First-principles data

[HSE06] Cd5ZnTeS3Se2 (Cm): ΔE_mix vs. Cm Cd5ZnS4Se2 and Cm Cd5ZnTe4Se2 = 24.14 meV atom⁻¹